Calculated properties

ScCuMg2S4 (No. 121) / MACE-MPA-0 (machine-learned potential) / average volume per atom 22.3 Å3/atom
ZnPtRhHf (No. 119) / PBEsol / density of states within about 0.2 eV of the Fermi energy 0.286 states/eV per atom / mean Fermi velocity ⟨v_F⟩ 7.314 10⁵ m/s
CaPd4O8 (R-3m), on the lattice of BaPd4O8 / v2-sregTM / density of states within about 0.4 eV of the Fermi energy 0.711 states/eV per atom
SnAlCo (No. 107) / r2SCAN / average volume per atom 15.4 Å3/atom
B2 LuZn (Pm-3m), -1.6% biaxial strain in the (001) plane / r2SCAN / density of states within about 0.2 eV of the Fermi energy 0.646 states/eV per atom / mean Fermi velocity ⟨v_F⟩ 5.056 10⁵ m/s / energy difference ΔE with respect to the unstrained lattice 2.901 meV per atom / mean in-plane stress σ_∥ (positive = tensile) -1.714 GPa
SbTiO3 (No. 160) / HSE06 / maximum spin magnetic moment on a single atom 0.879 μ_B
NiPt (No. 59) / LDA / average volume per atom 12.6 Å3/atom
LuB2C2 (No. 127), +1.5% shear strain between [110] and [001] / r2SCAN / average nearest-neighbor distance ⟨d_NN⟩ 1.733 Å / smallest first-neighbour distance of lutetium 2.614 Å / first-shell Lu bond distance (max.) 2.708 Å
Cd3GeS3Te (No. 38), on the lattice of Cd3SnS3Te / PBEsol / density of states within about 0.2 eV of the Fermi energy 0.095 states/eV per atom
FeCoAl4O8 (F-43m) / PBEsol+SOC (remark: not the ground state) / density of states within about 0.4 eV of the Fermi energy 0.376 states/eV per atom / maximum spin magnetic moment on a single atom 3.523 μ_B / maximum absolute local orbital moment 0.182 μ_B
Ga10Cu3FeBa2 (No. 8), at 10 GPa / GAM / density of states within about 0.4 eV of the Fermi energy 0.380 states/eV per atom
disilver trioxide (No. 43), +3.38% shear strain between [010] and [001] / M06-2X / calculated E_gap 4.93 eV